Calculated properties

Within PET-OMat-S (machine-learned potential), a neutral In-on-Al antisite (In_Al) (site 2 of 4) in monoclinic Al4GaIn3As8 (space group Pm) (32-site supercell, all Δμ = 0 relative to the elemental phases) is found to have an E_f of 0.52 eV.